amorphous phase of InGaZnO4 (270 K/ps quench), In atom (bonded to 6 O; 3.42 Å from the defect) at interstitial H (charge -1; as a hydroxyl; nearest metals In at 2.6 Å, In at 2.7 Å, Ga at 2.8 Å, In at 2.8 Å and In at 3.0 Å) by LAK on r2SCAN geometries (remark: such values missed their lab check, which had only other elements; a learned potential made the glass; metals trap two of the electrons, and in HSE06 such forms are almost never as stable as charge +1; includes a lasting rearrangement of the glass) → C_Q (e²qQ/h) of ¹¹⁵In -304 MHz
one Ir atom on free-standing monolayer 1T-SnS2 with two S vacancies, one in each face and as close as they can be, where it lands, in a periodic sheet of 46 atoms by HSE06+rVV10 on r2SCAN+rVV10 geometries → highest occupied level relative to vacuum on the atom side -6.11 eV, ε_LUMO relative to E_vac on the atom's side -5.26 eV
a free-standing (101) film of 8 cation layers cut from polar orthorhombic (Pca21) Hf0.5Zr0.5O2, polar axis c, Hf and Zr in alternate planes, with 3 × (O replaced by 2 F) on each face per 37 Å² cell by r2SCAN+rVV10 (remark: not checked against measurements) → expansion (+) or contraction (−) of the 1–2 cation layer spacing relative to bulk (numbering starts at the face the polarization points toward) -5.2 %, expansion (+) or contraction (−) of the 2–3 cation layer spacing relative to bulk (numbering starts at the face the polarization points toward) 15.8 %, expansion (+) or contraction (−) of the 3–4 cation layer spacing relative to bulk (numbering starts at the face the polarization points toward) -4.4 %, expansion (+) or contraction (−) of the 4–5 cation layer spacing relative to bulk (numbering starts at the face the polarization points toward) 0.9 %, expansion (+) or contraction (−) of the 5–6 cation layer spacing relative to bulk (numbering starts at the face the polarization points toward) 3.9 %, expansion (+) or contraction (−) of the 6–7 cation layer spacing relative to bulk (numbering starts at the face the polarization points toward) 3.0 %
HF adsorbate on an InP(100)-(2×2) slab ending in P dimers that each hold one H atom, coverage 0.72 per nm², intact by rev-vdW-DF2//r2SCAN+rVV10 (remark: not checked against measurements) → E_slab+ads − E_slab − E_ads,free -0.32 eV
Ru(CH2CHCHCH2)(CO)2* on Ru(0001) by RPBE//rev-vdW-DF2 (remark: the same calculation in rev-vdW-DF2 missed its lab check) → formation energy relative to Ru(s), CH4(g), H2O(g) and H2(g) 7.74 eV
orthorhombic Cs2Cu5Se4 in Cmcm, #63, r2SCAN structure, axes a < c < b by GGA-PBEsol → mean Fermi velocity vF 2.77 ×10⁵ m/s
Si44O66 model of amorphous SiOₓ with x = 1.5, reaction Si-O + H2O → Si-OH + H-O of one molecule with one Si-O bond, at one 1.6 Å bond picked as typical, with the attacked Si bonded to 4 O, and the leaving O to 2 Si at an angle of 156° to the bond by r2SCAN on r2SCAN+rVV10 geometries (remark: barely checked against measurements; the glass is a bond-switching model; probably about 0.2 eV too low, to judge by coupled cluster on molecules; the attacked bond doesn't fully break; a higher saddle may lie on the way) → TS energy (relative to the isolated molecule and bare glass) 1.50 eV, reaction barrier measured from the molecule's most stable state beside the bond 1.30 eV
Si-I, Au interstitial (Au_i), charge 0, spin 1/2, about Td symmetry, nucleus: Si with 4 Si at 2.36 Å, 4.7 Å from the atom with the most spin, mean of 4 alike by PBEsol on HSE06 geometries (remark: this charge is never the stable one; probably depends on the cell's size) → N↑ − N↓ in the atom's Voronoi cell 0.004 electrons
an O vacancy holding one H in amorphous Ga-Zn oxide (Ga:Zn = 2:1), charge +1, with H bonded to Ga at 1.65 Å, Zn at 1.84 Å, and 2.59 Å from the nearest O by r²SCAN (remark: a learned potential made the glass; this method's wavenumbers just missed their lab check) → top harmonic frequency among the H vibrations 1608 cm^-1, Bader charge of the hydrogen atom -0.44 e
zinc blende CdS in F-43m, #216, substitutional Ta on the Cd site (TaCd), with the pure elements as reservoirs by rev-vdW-DF2 with HSE06 band edges (remark: an unsure finite-size correction; not checked against measurements) → defect formation energy with EF halfway between the VBM and CBM 0.40 eV, ground-state defect charge for EF − EV = Eg/2 3 e
Si0.5Ge0.5(100)-(2×1), with one H on each dimer atom, reaction Ge-H* + BuSH → Ge-SBu* + H2 (BuSH = butanethiol), 1.22 nm² cell, gas at 10 Pa by transition-state theory on optB88-vdW//r2SCAN+rVV10 (remark: r2SCAN+rVV10 missed its lab check on sticking probabilities; one random arrangement of the alloy; with estimated vibrations) → log10(r_net / s⁻¹) per site at 150 °C, competing reactions neglected -13.4, log10(r_net / s⁻¹) per site at 250 °C, competing reactions neglected -11.0, log10(r_net / s⁻¹) per site at 350 °C, competing reactions neglected -9.4, log10(r_net / s⁻¹) per site at 450 °C, competing reactions neglected -8.2
dissociation of adsorbed TaH2 into TaH* and H* on Si-terminated TaSi2(10-12) by harmonic transition-state theory on RPBE//rev-vdW-DF2 (remark: the surface itself rearranges) → base-10 logarithm of the forward reaction rate constant in s⁻¹ at 200 °C 8.1, base-10 logarithm of the forward reaction rate constant in s⁻¹ at 300 °C 9.1, base-10 logarithm of the forward reaction rate constant in s⁻¹ at 400 °C 9.7, log₁₀(k_−1/s⁻¹), reverse step, per site with θ = 1 for each reacting adsorbate, T = 300 °C 10.7
amorphous SiO2 with 4.1 OH/nm², reaction O-[C3H9Si]* + MoCp2H2 → O-MoH(C5H5)2* + [C3H9Si]H (MoCp2H2 = bis(cyclopentadienyl)dihydridomolybdenum) at a full inhibitor layer of (dimethylamino)trimethylsilane (bound by SiMe3(NMe2) + H* → SiC3H9* + C2H7N; 2.8 per nm²), 1.45 nm² cell by r2SCAN+rVV10 (remark: a spectator ligand has slipped on or left its metal; one patch of a glass that a learned potential made; the slab has a lower form) → TS bond length of the reacting Si–H pair 1.66 Å, TS bond length of the reacting Mo–O pair 2.23 Å, TS bond length of the reacting Si–O pair 2.03 Å, TS bond length of the reacting Mo–H pair 1.81 Å
AsMe3 adsorbed on hydroxylated α-Al2O3(0001), with 15.3 bridging OH per nm², coverage 0.73 per nm², intact by r2SCAN+rVV10 → shortest adsorbate-surface As(ads)···H(surf) contact (non-bonded) 2.58 Å
gas-phase dissociative ionization e⁻ + RhCp(CO)(PF3) → Rh(CO)(PF3)⁺ + Cp + 2 e⁻ by B2GP-PLYP-D3(BJ)//ωB97X-D3(BJ) (remark: not checked against measurements) → minimum energy thermochemically required for the reaction at 0 K 11.90 eV
16-formula-unit anatase TiO2 cell containing 1 Ba_Ti and 2 F_O, lowest arrangement found, stress-free, space group P-4m2, the ideal anatase cell's axes a ≤ b, single domain at 0 K and fixed strain by GGA-PBEsol (remark: the same calculation in r2SCAN+rVV10 missed its lab check) → secant permittivity along b between ±1 MV/cm 52.5, induced dipole moment per unit volume along b in a 1 MV/cm field 4.56 μC cm⁻², energy storage density at 1 MV/cm along b 2.26 J/cm³
Si•(Si₂Ge) dangling bond near the HfO2/SiO2/Si0.75Ge0.25(001) interface with the Si0.75Ge0.25 held to the Si in-plane lattice, 0.4 Å into the Si0.75Ge0.25 from interface 1, the upper (001) face of Si0.75Ge0.25 against SiO2, total charge 0, reaction: Si-H → bare Si + H in a nearby bond by r2SCAN + transition-state theory with a kT/h prefactor (remark: one path at one site in one model; the same calculation in HSE06 missed its lab check) → log10 of the ZPE-corrected forward rate constant in s⁻¹ at 125 °C -17.2, log10 of the ZPE-corrected forward rate constant in s⁻¹ at 400 °C -4.7
amorphous indium-gallium oxide (3:1 In:Ga), In atom (bonded to 5 O; 3.21 Å from the defect) at an O vacancy (charge +2; the missing O was bonded to 4 In; nearest metals In at 2.4 Å, In at 2.5 Å, In at 2.6 Å, In at 3.1 Å and In at 3.2 Å) by HSE06 on r2SCAN geometries (remark: such values missed their lab check, which had only other elements; a learned potential made the glass; includes a lasting rearrangement of the glass) → C_Q (e²qQ/h) of ¹¹⁵In 184 MHz
vertical stack of 4 MoS2 monolayers arranged as AbA CaC AbA BaB, sites lettered from the bottom, anions in capitals by r2SCAN+rVV10 (remark: not checked against measurements) → interlayer binding energy per van der Waals gap 22.12 meV/Å², Δφ (electrostatic potential in vacuum, above minus below) -0.7 mV, P_2D (out of plane, positive upward) -0.006 pC/m
Cl-Ge(100) surface (2×1, 1 Cl on each dimer atom), etch step (*Ge)2(*GeCl)GeCl + H2O(g) → (*Ge)2GeCl(OH) + *GeHCl (H2O breaking the Ge-Ge dimer bond), 1.28 nm² cell by HSE06-D3(BJ)//r2SCAN+rVV10 (remark: not checked against measurements) → energy change on adsorption of the intact reactant (negative if bound) -0.31 eV, relative energy of the product (separated reactants = 0) 0.69 eV, reaction energy ΔE at the best site identified (product minus isolated reactants) 0.56 eV
polar o-Hf0.5Zr0.5O2 with 6.25% of the cations replaced by Y and 1.56% of the O sites left vacant as compensation, (001) film at +1% biaxial strain, one quasi-random Hf15Zr15Y2O63 cell, uniform polarization reversal with the polar and spacer layers swapping roles by r²SCAN (remark: the same calculation in r2SCAN+rVV10 missed its lab check; real films switch at far lower fields) → ideal coercive field from the steepest point of the switching energy profile, forward 17.3 MV/cm, backward intrinsic coercive field (maximum-slope estimate from the switching path) 22.4 MV/cm
gaseous SnMeI2, name: diiodo(methyl)tin by ωB97M-V//ωB97X-D3(BJ) → Sn 5p character of the excess-electron orbital in the relaxed anion 32 %, I 5p character of the excess-electron orbital in the relaxed anion 28 %, Sn 5s character of the excess-electron orbital in the relaxed anion 22 %, C 2p character of the excess-electron orbital in the relaxed anion 12 %, root-mean-square radius of the excess electron's orbital at the optimized anion geometry 2.4 Å
cubic-phase TaN (100) surface, bare before adsorption, with 2.6 × 10¹⁴ O atoms/cm² adsorbed, 0.77 nm² cell by r2SCAN+rVV10 (remark: a rebuilt layer, which a real surface needn't reach; r2SCAN+rVV10's magnetism here may be an artefact; the starting surface has a lower form) → Φ 4.79 eV, Δφ vs. the unmodified surface 1.67 eV
clean (110) surface of tungsten in comparison with amorphous SiO2 bearing 4.1 OH per square nanometer, initial uptake of trichloro(cyclopentadienyl)hafnium after the inhibitor acetic acid (100 Pa; a layer with a one-molecule gap in each cell wherever it stays), precursor at 10 Pa by transition-state theory on rev-vdW-DF2//r2SCAN+rVV10 (no better than guessing on published processes) (remark: this method missed its lab check on sticking probabilities; first steps on ideal surfaces, not a film's selectivity; one patch of a glass that a learned potential made; the limits are for a further step that takes 1 s or no time; the slab has a lower form; this approach missed its lab check on selectivity; uptake on SiO2 may be too low; uptake on W(110) is rough) → lower limit of log10 of the uptake-rate ratio W(110)/SiO2 at 150 °C -33.6, orders of magnitude by which uptake on W(110) is faster than on SiO2 at 150 °C, upper limit -28.2
regular Al-O bond near the interface of Al2O3 on Al0.25Ga0.75N(0001), 1.6 Å into the amorphous Al2O3 from interface 1, the Ga face, (0001), of Al0.25Ga0.75N against Al2O3, total charge 0, reaction: among the atoms of Al-O + H2O, a step that breaks Ga-O, O-Al, O-Al, Al-O and O-H and forms Ga-O, Al-O, O-H, O-Al, Al-O, Al-O and Al-O by r2SCAN+rVV10 (remark: one path at one site in one model; not checked against measurements) → EFS − EIS -0.65 eV
clean TiN(100) surface, reaction Si(nPr)(OMe)3 → C6H15O3Si* + H* (by C-H scission, with the H going to the surface's N; Si(nPr)(OMe)3 = trimethoxy(propyl)silane), 1.16 nm² cell by optB88-vdW//r2SCAN+rVV10 (remark: r2SCAN+rVV10 missed its lab check on barriers; crowded by its periodic images) → transition-state energy relative to the adsorbed state 1.52 eV, TS energy relative to separated reactants -0.61 eV
gaseous WCp(NO)⁻, quartet, anion of: (cyclopentadienyl)(nitrosyl)tungsten by ωB97X-D3(BJ) → shortest W–C bond length (central atom to ligand) 2.370 Å, maximum centre-to-ligand W–C distance 2.449 Å, interatomic distance d(W-N) 1.764 Å, Cg–W–N angle (Cg = Cp ring centroid) 147 deg
free pair of neutral titanium and tellurium atoms, lowest electronic state found, relative to the separate atoms by scalar-relativistic LDA (remark: not checked against measurements) → pair potential V(r) at r = 1.2 Å 73.65 eV, pair potential V(r) at r = 1.3 Å 47.81 eV, pair potential V(r) at r = 1.4 Å 31.30 eV, pair potential V(r) at r = 1.5 Å 19.76 eV, pair potential V(r) at r = 1.6 Å 11.57 eV, pair potential V(r) at r = 1.8 Å 1.770 eV
V_O with added S near the a-HfO2/a-InGaZn4O7 interface, 0.2 Å into the amorphous HfO2 from interface 1 by HISS (remark: one site in one model; one charge is only metastable; includes a wider rearrangement of the stack; the same calculation in HSE06 missed its lab check) → (+4/+3) charge transition level above the a-InGaZn4O7 VBM 3.87 eV, (+2/+1) charge transition level above the a-InGaZn4O7 VBM 3.43 eV
gas-phase reaction Sn(SiMe3)4 → Sn(SiMe3)3 + SiMe3 by PBE0-D3(BJ) → Sn-L bond length in the reactant (L = leaving ligand, bound through Si) 2.567 Å, total Wiberg-Mayer bond index to the leaving ligand 0.92, reciprocal of the compliance constant of the bond that breaks 132 N/m, Bader fragment charge of the leaving ligand before dissociation 0.00 e, vertical electronic dissociation energy (unrelaxed fragments) 284 kJ/mol
gas-phase dissociation P(NMe2)2⁺ → P(NMe2) + NMe2⁺ by ωB97M-V//ωB97X-D3(BJ) (remark: not checked against measurements; a ground state's spin is unsure; the ion is taken intact, though it has a lower isomer) → E_diss at 0 K 6.11 eV
Al(C2H5)Cl2(a) → AlCl2(a) + C2H5(a), NiAl(110), Al/Ni termination by optB88-vdW//rev-vdW-DF2 (remark: this method puts whole depositions too far uphill) → reaction energy at infinite separation of the adsorbed species 0.51 eV